Computed values

* (101) face of α-cristobalite (SiO2) bearing 4.9 single silanols (≡Si–OH) per square nanometre, reaction O-InMe2* + H → O-InMe* + CH4 (ligand's removal by a hydrogen atom; following O-H* + InMe3 → O-InMe2* + CH4; the grafted In is bonded to one O and one OH of the surface), simulation cell of area 1.63 nm²: RPBE//r2SCAN+rVV10 (remark: not checked against measurements; an electron probably moves, or a bond changes, on adsorption; the surface has already gained unpaired spins) adsorption energy E_ads of the reactant (negative = exothermic) -0.39 eV
* otherwise hydrogen-covered germanium (110) surface, reaction InCl3(g) → InCl2* + Cl* (dissociative adsorption) at two bonded surface atoms (bare Ge and bare Ge), surface supercell of 1.36 nm²: rev-vdW-DF2//r2SCAN+rVV10 (remark: not checked against measurements) E_ads before reaction (negative = bound) -1.07 eV, reaction energy relative to the separated reactants -1.97 eV
* Si(111), with one Br on each top Si atom, etch step (*Si)3SiBr + MeOH(g) → (*Si)3Si(OCH3) + HBr(g) (MeOH replacing Br), 1.15 nm² cell: RPBE//r2SCAN+rVV10 (remark: not checked against measurements) adsorption energy E_ads before reaction (negative = exothermic) 0.09 eV, energy of the separated products relative to the separated reactants 0.17 eV, energy of the adsorbed products relative to the separated reactants 0.21 eV, energy required to desorb the volatile reaction product -0.04 eV